First-principles data

monoclinic Y4AsPSe2 (space group P2/m, no. 10) / r2SCAN meta-GGA / states at the Fermi level: 0.35 per eV per atom
rhombohedral Hf3Co7Ni2 (space group R-3m, no. 166) / r2SCAN meta-GGA / net magnetic moment: 0.73 μB/atom
tetragonal Mn2Ni (space group I4_1/amd, no. 141) / r2SCAN meta-GGA / absorption of a small sphere in water (400 to 700 nm): 10 μm²/μm³ / absorption of a small sphere in water (700 to 1350 nm): 3.7 μm²/μm³
wurtzite MnO (space group P6_3mc, no. 186) / r²SCAN+U shifted to the HSE06 gap / refractive index at long wavelengths: 2.00 / electronic permittivity: 3.99 / refractive index at 589 nm: 2.12 / birefringence at long wavelengths: 0.004 / birefringence at 589 nm: 0.068 / onset of direct absorption at 1 per μm: 2.09 eV; vs experiment: MnO (NaCl type, Fm-3m): electronic permittivity = 4.95 (infrared reflectivity oscillator fit); MnO (manganosite, Fm-3m): refractive index = 2.2 (at 589 nm)
half-Heusler TiPdSn (space group F-43m, no. 216) / r²SCAN+SOC / valence split off energy: 0.097 eV / valence spin splitting: 0.00 meV / conduction spin splitting: 8 meV / conduction spin splitting coefficient α: 0.19 eV Å
monoclinic TiSnSe4 (space group P2/m, no. 10) / r²SCAN+rVV10 / shear modulus: 15.2 GPa / Young's modulus: 39.8 GPa / Poisson ratio: 0.30 / density: 5.41 g/cm³ / hydrostatic bulk modulus: 27.6 GPa / universal anisotropy index: 4.0
Ba3Au4Ge2 (space group C2/m) / r2SCAN meta-GGA / mean Bader basin volume (Ba): 27.4 Å³ / mean Bader basin volume (Au): 30.2 Å³ / mean Bader basin volume (Ge): 26.3 Å³
monoclinic P4O8 (space group C2/c, no. 15) / r²SCAN+rVV10 / electron density of states mass: 3.0 m_e / effective density of conduction states at 300 K: 1.3e+20 per cm³ / distance to the next conduction band: 0.26 eV / hole mass: 2.0 m_e / hole density of states mass: 5.5 m_e / effective density of valence states at 300 K: 3.2e+20 per cm³
orthorhombic In2Bi (space group Fmmm, no. 69) / r²SCAN+rVV10 / reflectance (450 nm): 85 % / reflectance (550 nm): 82 % / reflectance (633 nm): 80 % / reflectance (650 nm): 80 %
ScMg2Al (space group Cmcm) / r2SCAN meta-GGA / mean Bader charge (Sc): 1.17 e / mean Bader charge (Al): -3.15 e
tetragonal Pt2AgGa2 (space group P4/mbm, no. 127) / r2SCAN meta-GGA / absorption of a small sphere in water (400 to 700 nm): 15 μm²/μm³ / absorption of a small sphere in water (700 to 1350 nm): 6.2 μm²/μm³
orthorhombic Pd3PtGe2 (space group Ibam, no. 72) / r2SCAN meta-GGA / interband ε2 (0.5 eV): 33 / interband ε2 (0.75 eV): 33 / interband ε2 (1 eV): 37 / interband ε2 (1.25 eV): 37 / interband ε2 (1.5 eV): 35 / interband ε2 (2 eV): 23
BaNb3S6 (space group P63/mcm) / r2SCAN meta-GGA / states at the Fermi level per eV per atom of its element (Ba 5d): 0.098 / states at the Fermi level per eV per atom of its element (Nb 4d): 0.95 / states at the Fermi level per eV per atom of its element (S 3p): 0.092
La4SnGeTe2 (space group P2/m) / r²SCAN+rVV10 / resistivity times mean free path along worst axis: 191 ×10⁻¹⁶ Ω m²
tetragonal Sr2SbH (space group P4/nmm, no. 129) / r²SCAN+rVV10 / formation energy: -1.09 eV/atom
tetragonal Ba2EuReO6 (space group I4/m, no. 87) / r2SCAN meta-GGA / reflectance (450 nm): 14 % / reflectance (550 nm): 11 % / reflectance (633 nm): 8 % / reflectance (650 nm): 8 %
NaH2As3O9 (space group P-1) / HSE06 hybrid DFT / theoretical band gap: 5.05 eV
rhombohedral Sr2AgN (space group R-3m, no. 166) / r²SCAN+rVV10 / energy above hull: 64 meV/atom / cohesive energy: 3.46 eV/atom / density: 5.04 g/cm³
monoclinic PtAu2Sn8 (space group C2/m, no. 12) / r2SCAN meta-GGA / permittivity at 633 nm (ε1): -25 / permittivity at 633 nm (ε2): 28
monoclinic IrBrCl6 (space group C2/c, no. 15) / r²SCAN+rVV10 / electron mass (along a): 11 m_e / electron mass (along b): 19 m_e
FeCoPdPt (space group I-4m2) / r2SCAN meta-GGA / sizes of spin moments (with spin-orbit coupling, Fe): 3.37 μB / sizes of spin moments (with spin-orbit coupling, Co): 2.12 μB / sizes of spin moments (with spin-orbit coupling, Pd): 0.36 μB / sizes of spin moments (with spin-orbit coupling, Pt): 0.43 μB / net spin moment (with spin-orbit coupling): 6.00 μB per formula unit
orthorhombic CsSrGaS3 (space group Cmcm, no. 63) / r²SCAN+rVV10 / formation energy: -1.60 eV/atom
tetragonal Sc2RhAl (space group P4/mmm, no. 123) / r2SCAN meta-GGA / electrons per atom (filled shells, Sc 3d): 1.8 / band centre from the Fermi level (filled shells, Sc 3d): -2.23 eV / electrons per atom (filled shells, Rh 4d): 8.4 / band centre from the Fermi level (filled shells, Rh 4d): -2.90 eV / electrons per atom (filled shells, Al 3p): 2.5 / band centre from the Fermi level (filled shells, Al 3p): -2.52 eV
orthorhombic Rb3FeS3 (space group Cmce, no. 64) / r2SCAN meta-GGA / Curie Weiss temperature: -621 K